Computed values

hybrid DFT (HSE06) predicts that SnSiO4 in Cmcm has an atomic volume of 11.8 Å3/atom.

DFT (r2SCAN) predicts that TaOs4 in I4/m has an atomic volume of 14.8 Å3/atom.

r2SCAN+D4 predicts that HoOBr in P4/nmm has an atomic volume of 20.1 Å3/atom.

DFT (r2SCAN) gives LaCdSnSb in P4/nmm an atomic volume of 27.9 Å3/atom.